Task: estimate the SevenNet-0 (machine-learned potential) result for a Fe dopant on a Ga site in rock-salt GaTe (sublattice concentration 1/27).
Answer: ΔE_sub 0.4 eV

Task: estimate the r²SCAN result for a (11-20)-oriented film of potassium zinc phosphide (KZnP) (~8 Å thick, outermost K replaced by Cs).
Answer: E_vac − E_VBM 3.1 eV

Q: What does GGA-PBEsol give for a (110)-oriented film of intermetallic PtHg (~8 Å thick, outermost Hg replaced by Ag)?
A: The mean nearest-neighbour distance is 2.761 Å, the geometric thickness (center to center of the outermost atoms) is 6.333 Å and the separation between a replacement atom and the closest atom in the rest of the thin film is 2.865 Å.

Q: What does r²SCAN give for a neutral Mo monovacancy (site 4 of 4) in intermetallic Ta3Mo5 (space group I4mm) (supercell of 32 atoms)?
A: The density of states within about 0.4 eV of the Fermi energy is 0.636 states/eV per atom.

Task: estimate the r²SCAN result for zirconium tantalum nickel silicide (ZrTaNi4Si4) (space group Cmmm).
Answer: mean interatomic distance between zirconium and its 16 nearest neighbouring atoms 2.945 Å

Task: estimate the r²SCAN result for hafnium vanadium tantalum germanide (HfVTa2Ge2) (space group I4mm).
Answer: V/N 17 Å^3/atom

Q: What does r²SCAN give for intermetallic V5Ni (space group Cmmm)?
A: The density of states within about 0.2 eV of the Fermi energy is 1.088 states/eV per atom.

Task: estimate the PBE0 result for a Bi dopant on a Ge site in CaTiGeO5 (space group C2/c) (sublattice concentration 1/4) (remark: doubtful).
Answer: calculated maximum gap around the Fermi energy 2.151 eV

Task: estimate the GGA-PBEsol result for HfTiGa2 (space group P4/mmm).
Answer: density of states within about 0.4 eV of the Fermi energy 0.680 states/eV per atom

Q: What does r²SCAN give for neutral C in an interstitial position in intermetallic PtCu8 (space group I4/mmm) (supercell of 27 atoms)?
A: The largest displacement of a host atom is 0.123 Å.

Task: estimate the BLYP result for Sc3Zr3MnSb2 (space group P-62m) (remark: doubtful: it includes the strain energy of another functional's geometry).
Answer: enthalpy of formation -0.5 eV per atom

Q: What does r²SCAN give for the (1 0 0) surface plane of intermetallic Ca3PdZn8 (space group C2/m) (4.4 Å slab)?
A: The E_surf is 0.9 J m⁻².

Q: What does HSE12s give for Rb5SrK2Zn4Ge4 (space group Cm) (far pair) (remark: doubtful)?
A: The net μ_spin per cell is 0.000 μ_B.

Q: What does MS-B86bl give for a Nb dopant on a Ta site in TaSi3C4 (space group Amm2) (sublattice concentration 1/4) (remark: doubtful: it includes the strain energy of another functional's geometry)?
A: The ΔE_sub is 0.0 eV.

Q: What does r²SCAN give for niobium molybdenum boride (NbMoB2) (space group Amm2)?
A: The density of states within about 0.4 eV of the Fermi energy is 0.362 states/eV per atom.

Task: estimate the GGA-PBEsol result for barium copper oxide (Ba2CuO3) (space group Immm).
Answer: density of states within about 0.4 eV of the Fermi energy 0.126 states/eV per atom